compound	system	functional	remark	result
otherwise H-covered GaN(0001)	reaction H2(g) + CH3* → H* + CH4(g) (exchange with a surface group; the molecule's H atom bonds to the surface group's C atom, and the rest of the molecule stays on the surface) at a surface Ga atom, H on three top atoms in four, a neighbouring Ga bears H, 1.05 nm² cell	r²SCAN+rVV10	-	zero-point correction to Ea from the adsorbed state 0.00 eV; zero-point energy correction to the transition-state energy relative to the separated reactants 0.09 eV; zero-point correction to E_ads before reaction 0.09 eV; zero-point vibrational energy (ZPVE) correction to the reaction energy between separated reactants and separated products 0.16 eV
chlorine-passivated silicon (001) 2×1 surface having SB steps with rebonded edge atoms	reaction SiH2(g) + Cl* → SiH2Cl* (insertion in a surface bond) at a surface Si atom that is rebonded to a step, 4.73 nm² cell	r²SCAN+rVV10	-	zero-point correction to Ea from the adsorbed state -0.06 eV
hydroxylated α-cristobalite SiO2(101) with 4.9 single silanols per nm²	reaction O-Si(nPr)Cl2* + H2O → O-SiCl2(OH)* + C3H8 (co-reactant's ligand exchange; following O-H* + Si(nPr)Cl3 → O-Si(nPr)Cl2* + HCl; the grafted Si is bonded to one O of the surface), 1.63 nm² cell	r²SCAN+rVV10	-	zero-point correction to Ea from the adsorbed state -0.11 eV; zero-point energy correction to the transition-state energy relative to the separated reactants -0.01 eV; zero-point correction to E_ads before reaction 0.10 eV; zero-point vibrational energy (ZPVE) correction to the reaction energy between separated reactants and separated products 0.05 eV
otherwise H-passivated 4H-SiC(000-1) surface with bilayer-high steps	reaction SiH3* + H* → SiH2* + H2(g) (elimination from an adsorbed fragment; the group's H leaves with the other site's H) at two neighbouring atoms of a step's edge (Si-SiH3 and Si-H), 2.62 nm² cell	r²SCAN+rVV10	-	zero-point energy difference between transition state and initial state -0.14 eV; ZPE contribution to the reaction energy, taken to the separated products -0.17 eV
β-Si3N4(0001) with 6.0 F and 6.0 NH per nm²	etch step (*N)2(*NH)SiF + CHF3(g) → (*N)2SiF2···*NH(CHF2) (CHF3 adding across the Si-N back bond (to *NH)), 1.50 nm² cell	r²SCAN+rVV10	-	ZPE(TS) − ZPE(adsorbed reactant) -0.02 eV; ZPE correction to the transition-state energy relative to the separated reactants 0.01 eV; ΔZPE for reactant adsorption 0.03 eV; zero-point energy correction to the reaction energy relative to the separated reactants 0.09 eV
HfF4(100) with one added HfF4 unit	ligand transfer F* + TiCl4 → Cl* + TiFCl3, which hands Cl to the added Hf atom (originally bonded to 6 F), 1.52 nm² cell	r²SCAN+rVV10	-	zero-point vibrational energy correction to the barrier from the adsorbed state -0.01 eV; zero-point energy correction to the transition-state energy, relative to the separated reactants 0.04 eV; ΔZPE of adsorption before reaction 0.04 eV; zero-point vibrational energy correction to the overall reaction energy, separated reactants to separated products 0.00 eV
hydroxylated wurtzite ZnO(0001), with 5.6 bridging OH per nm²	reaction O-ZnEt* + N2O → O-Zn(OEt)* + N2 (oxidant's insertion; following O-H* + ZnEt2 → O-ZnEt* + C2H6; the grafted Zn is bonded to one O and one OH of the surface), 1.08 nm² cell	r²SCAN+rVV10	a structure isn't fully relaxed; the polar slab has an unscreened field	zero-point correction to Ea from the adsorbed state -0.10 eV; zero-point energy correction to the transition-state energy relative to the separated reactants -0.07 eV
otherwise clean Si(001)-2×1 with one Sn atom as the first atom's dimer partner	reaction H* + H* → H2(g) (recombinative desorption) at neighbouring atoms of two dimers in one row (Si-H and Si-H), 2.36 nm² cell	r²SCAN+rVV10	-	zero-point energy difference between transition state and initial state -0.11 eV; ZPE contribution to the reaction energy, taken to the separated products -0.16 eV